We ran PBEsol ΔSCF on r²SCAN+rVV10 geometries on a Sb atom (bonded to 3 C, and to 3 Cu of the surface) of intact adsorbed SbMe3 on pristine copper (111) substrate (surface concentration Γ = 1.14 nm⁻²) (remark: its lab check passed, but had no case like this; its calibration, in a metal, may not carry over) and found that its Sb 3d5/2 core-level binding energy relative to E_F (calibrated against one experimental peak) is 529.02 eV.